First-principles data

* V_O carrying 2 extra H atoms near the amorphous SiO2/orthorhombic Hf0.5Zr0.5O2(100) interface, orthorhombic Hf0.5Zr0.5O2 side, distance to interface 1 = 0.7 Å: HSE06 hybrid DFT (remark: one site in one model; a lower state of another sort isn't counted; not checked against measurements) binding energy (positive if bound) relative to 2 separate atoms of interstitial H 6.2 Å into the orthorhombic Hf0.5Zr0.5O2 (Fermi level at mid-gap of orthorhombic Hf0.5Zr0.5O2) 0.66 eV